formula; symmetry; case; method; formation enthalpy [eV per atom]
Ba2SrTeO6; C2/m; -; r2SCAN; -2.56
BC₂Lu₂; I4/mmm; -; r2SCAN; -0.64
SrAl2Se4; Ama2; -; r2SCAN+rVV10; -1.46
intermetallic ZrFeBe₂; R3̄m; ISPIN = 1; r2SCAN; -0.02
Br₉Cs₃N₂; Imm2; -; r2SCAN; -0.87
ThURh2; F-43m; -; PBE; -0.41
barium lanthanum ruthenium oxide (BaLaRu₂O₆); R32; -; r2SCAN; -2.18
barium strontium titanium nitride (BaSrTi₂N₄); P4mm; -; r2SCAN; -1.55
rubidium silver arsenide (RbAg₄As₂); R3̄m; -; r2SCAN; -0.14
intermetallic CsSrBi; Pnma; -; r2SCAN+rVV10; -0.90
cesium strontium calcium bromide (Cs₂SrCaBr₆); C2/m; -; r2SCAN+rVV10; -2.27
sodium titanium selenide (Na₄TiSe₄); P4̄2₁c; -; HSEsol; -1.25